V_N+O near the SiO2-on-Si3N4 interface, distance from interface 1 into the amorphous Si3N4: 0.7 Å
functional: HSE06
remark: one site in one model; the defect moves or rebonds away from this site; not checked against measurements
binding energy (positive if bound) relative to a free O atom (charge +1 before and after): 7.78 eV
binding energy (positive if bound) relative to a free O atom (Fermi level at the VBM of amorphous Si3N4): 7.78 eV
binding energy (positive if bound) relative to a free O atom (Fermi level at mid-gap of amorphous Si3N4): 7.78 eV

a Ge dangling bond (backed by two Ge and one O) with added O near the interface of GeO2 on Ge(001), 0.8 Å into the Ge from interface 1
functional: r²SCAN
remark: one site in one model; the site was built around H, so may be tight; a lower structure may be missing; the passivant also bonds to other atoms; includes a wider rearrangement of the stack; not checked against measurements
binding energy (positive if bound) relative to a free O atom (charge +1 before and after): 5.28 eV
binding energy (positive if bound) relative to a free O atom (charge 0 before and after): 4.93 eV

undercoordinated C site (three Si neighbors, one dangling bond) to which O has been added near the boundary between SiO2 and the polar planes of 4H-SiC, 1.0 Å inside 4H-SiC from interface 2, SiO2/4H-SiC on the (000-1) C face
functional: HISS
remark: one site in one model; the site was built around H, so may be tight; a lower structure may be missing; not checked against measurements
binding energy (positive if bound) relative to a free O atom (charge +1 before and after): 4.33 eV
binding energy (positive if bound) relative to a free O atom (charge 0 before and after): 3.46 eV
binding energy (positive if bound) relative to a free O atom (Fermi level at the VBM of 4H-SiC): 4.17 eV
binding energy (positive if bound) relative to a free O atom (Fermi level at mid-gap of 4H-SiC): 3.46 eV

nitrogen vacancy with an added oxygen atom near the interface of Si3N4 deposited on the polar faces of Al0.25Ga0.75N, N-face (000-1) Al0.25Ga0.75N/a-Si3N4 interface 2, 1.4 Å into the Si3N4
functional: r²SCAN
remark: one site in one model; not checked against measurements
binding energy (positive if bound) relative to a free O atom (charge +1 before and after): 7.82 eV
binding energy (positive if bound) relative to a free O atom (charge 0 before and after): 7.44 eV
binding energy (positive if bound) relative to a free O atom (charge -1 before and after): 7.35 eV
binding energy (positive if bound) relative to a free O atom (Fermi level at the VBM of Al0.25Ga0.75N): 7.82 eV
binding energy (positive if bound) relative to a free O atom (Fermi level at mid-gap of Al0.25Ga0.75N): 7.82 eV
binding energy (positive if bound) relative to a free O atom (Fermi level at the CBM of Al0.25Ga0.75N): 7.35 eV

a Ga dangling bond (backed by two As and one O) with added O near the interface of Al2O3 on cation-terminated In0.5Ga0.5As(001), 0.4 Å into the In0.5Ga0.5As from interface 1, the upper cation-terminated (001) face of In0.5Ga0.5As against Al2O3
functional: r²SCAN
remark: one site in one model; the site was built around H, so may be tight; a lower structure may be missing; the passivant also bonds to other atoms; not checked against measurements
binding energy (positive if bound) relative to a free O atom (charge +1 before and after): 4.80 eV
binding energy (positive if bound) relative to a free O atom (charge 0 before and after): 4.40 eV
binding energy (positive if bound) relative to a free O atom (Fermi level at the VBM of In0.5Ga0.5As): 4.80 eV
binding energy (positive if bound) relative to a free O atom (Fermi level at mid-gap of In0.5Ga0.5As): 4.80 eV

near-interface V_N–O defect in the SiO2/GaN(1-100) stack, z = 0.5 Å into GaN, with z = 0 at interface 1
functional: HISS
remark: one site in one model; the defect moves or rebonds away from this site; includes a wider rearrangement of the stack; not checked against measurements
binding energy (positive if bound) relative to a free O atom (Fermi level at the VBM of GaN): 3.14 eV
binding energy (positive if bound) relative to a free O atom (Fermi level at mid-gap of GaN): 7.20 eV

an N vacancy with added O near the interface of HfO2 on GaN(0001), 1.5 Å into the GaN from interface 1, the Ga face, (0001), of GaN against HfO2
functional: r²SCAN
remark: one site in one model; not checked against measurements
binding energy (positive if bound) relative to a free O atom (charge 0 before and after): 7.61 eV